First-principles data

Within DFT-r2SCAN, La₂Pt₄AuGa₃ (space group P4̄m2) is found to have a reflectance (450 nm) of 42 %, a reflectance (550 nm) of 48 %, a reflectance (633 nm) of 52 % and a reflectance (650 nm) of 54 %. Within r2SCAN+rVV10, COSCl₂ (space group P2₁/c) is found to have an electron mass (at 18° from [101]) of 1.1 m_e, an electron mass (along b) of 2.9 m_e and an electron mass (at 8° from [10−1]) of 5.1 m_e.